First-principles data

Calculations on FeNi8Cu2 [C2/m] with MACE-MPA-0 (machine-learned potential) yield a compression modulus of 181 GPa.

Calculations on Cu3AuPd6 [C2] with SevenNet-l3i5 (machine-learned potential) yield a compression modulus of 152 GPa.